Formula, Space group, Case, Theory, Remark, Result
AlTlPo2(101) surface, I4/mcm, 10.7 Å thick, GGA-PBEsol, -, mean distance to the nearest neighbour 2.848 Å; distance between the film's outermost nuclei 9.148 Å; shortest distance between two atoms 2.579 Å
GaAl3In2As4Sb2, P1, -, optB88-vdW, doubtful: it includes the strain energy of another functional's geometry, energy of mixing from InAl2As2Sb and InGa2As2Sb in the Cm structure -2.057 meV/atom
Zn3Hg2S2Te3(010) surface, Imm2, 8.5 Å thick, HSE, -, calculated smallest direct gap 1.352 eV
AgMo3(010) surface, Cmmm, 4.3 Å thick, GGA-PBEsol, -, work function 4.5 eV
MgSrSi4, P6/mmm, -, WC, doubtful: it includes the strain energy of another functional's geometry, energy of formation -0.1 eV/atom
Pd2Pt4V, C2/m, -, rev-vdW-DF2, -, density of states within about 0.2 eV of the Fermi level 1.005 states/eV per atom
TaBiCa2O6, R-3, "neutral Ca monovacancy (V_Ca), 30-atom supercell", HSE, -, calculated widest gap near the Fermi level 1.988 eV; calculated gap between filled and empty levels 1.637 eV
Rb2ZrBr5Cl, I4mm, -, HSE, -, energy of mixing from Rb2ZrBr6 and Rb2ZrCl6 in the Fm-3m structure 1.185 meV/atom
MoSi2-type Ti2Pd, I4/mmm, "Rh substituting for Pd, 1 in 9", r2SCAN+SOC, -, density of states within about 0.4 eV of the Fermi level 0.683 states/eV per atom
Al2Ga3P4Sb, Imm2, "neutral antisite P on the Ga sublattice (P_Ga) (site 1 of 3), 50 atoms per supercell, pure elements as reference", r2SCAN+rVV10, -, defect formation energy 3.0 eV
FeCo5Zn2, I4/mmm, "(100) surface, 9.8 Å film", GGA-PBEsol, -, work function 4.9 eV
CoScC2, P4/nmm, -, MACE-MPA-0 (machine-learned potential), -, volume 10 Å³/atom
AlB2-type ScB2, -, -, mBEEF, -, density of states within about 0.4 eV of the Fermi level 0.264 states/eV per atom
GaRu2Sc2Hf, I4/mmm, -, r2SCAN+SOC, -, energy of formation -0.7 eV/atom
Pd5Pt2, C2/m, "neutral Pd monovacancy (V_Pd) (next to 6 Pd and 6 Pt), supercell of 28 atoms, under palladium-rich conditions", r²SCAN, -, defect formation energy 1.1 eV
NiAs-type AlP, -, "Ir-on-Al substitution (Ir_Al), with 4.17% iridium", GGA-PBEsol, -, density of states within about 0.4 eV of the Fermi level 0.176 states/eV per atom